When a (110)-oriented tetragonal NiFe₂Mn surface in P4mm, No. 99 (3.4 Å thick layer) is calculated with PBEsol+DMFT, the largest persistent d-electron local moment in the paramagnet is 3.759 μB and the largest instantaneous d-shell moment m_inst is 3.864 μB.
We ran PBEsol+DMFT on cubic Fe₅Hf in F-43m, No. 216 and found that its largest persistent d-electron local moment in the paramagnet is 2.506 μB and its largest instantaneous d-shell moment m_inst is 2.757 μB.